Crystal, Symmetry, Case, Functional, Remark, Result
(11-20) Mn4AlC2As surface, P-6m2, 4.4 Å film, HISS, -, density of states within about 0.2 eV of the Fermi level 0.357 states/eV per atom; spin polarisation near the Fermi level 16.96 %; largest spin moment on one atom 3.408 μB
(11-20) CaYPt4Sn2 surface, P-6m2, 6.8 Å film, HISS, doubtful, density of states within about 0.2 eV of the Fermi level 0.358 states/eV per atom
(010) Sc6Sb3AsSe2 surface, C2/m, 17.7 Å film, TASK, -, density of states within about 0.2 eV of the Fermi level 0.367 states/eV per atom
(010) Y8ZnAl2 surface, C2/m, 7.6 Å film, r2SCAN+SOC, -, density of states within about 0.2 eV of the Fermi level 1.183 states/eV per atom